Calculated properties

At the DFT-PBEsol level, ZrAuCuIn (space group F4̄3m, #216) (remark: doubtful) shows a mean Fermi velocity ⟨vF⟩ of 6.214 10⁵ m/s.

At the r2SCAN+rVV10 level, 3R-NbS₂ (space group R3m, #160) (+3% axial strain in the [112̄0] direction) shows a mean Fermi velocity ⟨vF⟩ of 2.209 10⁵ m/s.

At the hybrid DFT (HSE06) level, Sr₂PtLi (space group R3m, #160) (remark: doubtful) shows a mean Fermi velocity ⟨vF⟩ of 5.077 10⁵ m/s.

According to SCAN, TaNbC₂ (space group P6̄m2, #187) (remark: doubtful) has a mean Fermi velocity ⟨vF⟩ of 4.781 10⁵ m/s.

According to SG4, alpha-Ti (space group P6₃/mmc, #194) has a mean Fermi velocity ⟨vF⟩ of 2.568 10⁵ m/s.

At the DFT (r2SCAN) level, CoAg₃ (space group Pm3̄m, #221) (remark: doubtful) shows a mean Fermi velocity ⟨vF⟩ of 8.021 10⁵ m/s and a spin polarization near the Fermi level of -17.19 %.

At the PBEsol+SOC level, Sr₂CoGe (space group R3m, #160) (+1% axial strain in the [0001] direction) (remark: doubtful) shows a mean Fermi velocity ⟨vF⟩ of 2.549 10⁵ m/s.

At the DFT-PBEsol level, PuPt₃ (space group Pm3̄m, #221) shows a mean Fermi velocity ⟨vF⟩ of 0.902 10⁵ m/s.

According to DFT (LDA), AuAg (space group P2₁/m, #11) (remark: doubtful) has a mean Fermi velocity ⟨vF⟩ of 11.16 10⁵ m/s.

At the DFT (r2SCAN) level, USn (space group R3̄m, #166) (uniaxial ε_[0001] = +2.4%, ε⊥ = 0) (remark: doubtful) shows a mean Fermi velocity ⟨vF⟩ of 3.237 10⁵ m/s.

According to DFT-PBEsol, TaNbN₂ (space group P3̄m1, #164) (under biaxial strain of +1.5% in the (112̄0) plane) (remark: doubtful) has a mean Fermi velocity ⟨vF⟩ of 4.564 10⁵ m/s.

According to BEEF-vdW, CaZn (space group Cmcm) (+2.4% shear strain between [100] and [010]) (remark: doubtful) has a mean Fermi velocity ⟨vF⟩ of 4.447 10⁵ m/s.

At the DFT-PBEsol level, CaAl2Sb (space group P4/mmm) (remark: doubtful) shows a mean Fermi velocity ⟨vF⟩ of 7.055 10⁵ m/s.

According to LDA (VWN), ZrZnPbAl (space group Pmmm) (remark: doubtful) has a mean Fermi velocity ⟨vF⟩ of 5.743 10⁵ m/s.

According to DFT-PBEsol, GdGa₂Sb (space group P4/mmm, #123) (remark: doubtful) has a mean Fermi velocity ⟨vF⟩ of 5.655 10⁵ m/s.

At the rSCAN level, BiTe (space group Fm3̄m, #225) shows a mean Fermi velocity ⟨vF⟩ of 11.95 10⁵ m/s.

At the DFT (r2SCAN) level, alpha-Ta2C (space group P-3m1) (+3% biaxial strain in the (11-20) plane) (remark: doubtful) shows a mean Fermi velocity ⟨vF⟩ of 4.285 10⁵ m/s.

At the DFT-PBEsol level, AuAgIn₂ (space group P3m1, #156) (using the AuCuIn₂ cell parameters) (remark: doubtful) shows a mean Fermi velocity ⟨vF⟩ of 7.899 10⁵ m/s.

According to DFT-PBEsol, LiNbPt₂ (space group P4/mmm, #123) (remark: doubtful) has a mean Fermi velocity ⟨vF⟩ of 5.595 10⁵ m/s.

At the MS-B86bl level, Ti₃Sn (space group Pm3̄m, #221) (under biaxial strain of -2.4% in the (110) plane) (remark: doubtful) shows a mean Fermi velocity ⟨vF⟩ of 1.899 10⁵ m/s.

According to hybrid DFT (HSE06), Sr2PtGe (space group R3m) (remark: doubtful) has a mean Fermi velocity ⟨vF⟩ of 3.552 10⁵ m/s.

At the AM05 level, AgCu (space group P4/mmm, #123) (-2% axial strain in the [100] direction) (remark: doubtful) shows a mean Fermi velocity ⟨vF⟩ of 11.47 10⁵ m/s.

According to DFT-PBEsol, PuIn₂ (space group P6/mmm, #191) (remark: not the ground state) has a mean Fermi velocity ⟨vF⟩ of 1.509 10⁵ m/s, a spin polarization near the Fermi level of 75.48 % and a largest single-site spin moment (m_max) of 5.265 μB.

According to DFT-PBEsol, NbPt3 (space group I4/mmm) (+2.4% biaxial strain in the (001) plane) has a mean Fermi velocity ⟨vF⟩ of 4.474 10⁵ m/s, a ΔE vs. the undeformed cell of 17.44 meV/atom and a half-trace of the in-plane stress tensor (compression negative) of 8.015 GPa.